Computed values

Compound, Case, Theory, Remark, Activation barrier (from the adsorbed state) [eV], Transition-state energy (relative to the separated reactants) [eV]
"TiN(111), with a full layer of NH in the places of the next N", "reaction N-H* + Hf(OtBu)4 → N-Hf(OtBu)3* + tBuOH (Hf(OtBu)4 = tetrakis(tert-butoxo)hafnium), 1.47 nm² cell", RPBE//r2SCAN+rVV10, r2SCAN+rVV10 missed its lab check on barriers; the saddle covers only part of the step, 1.95, 2.81